crystal, case, functional, Ni-N distance in the transition state (breaking bond) [Å], magnitude of the transition state's imaginary frequency (rigid slab) [cm-1], net Bader charge on the adsorbate in the transition state [e], zero-point correction to the forward barrier [eV]
reaction Ni(Me-amd)2* → Ni(Me-amd)* + Me-amd* on Al/Ni-terminated NiAl(110) precovered with 7.3 CH3 per nm², "1.64 nm² cell, Me-amd: N,N'-dimethylacetamidinate", rev-vdW-DF2, 2.36, 44, -0.94, -0.11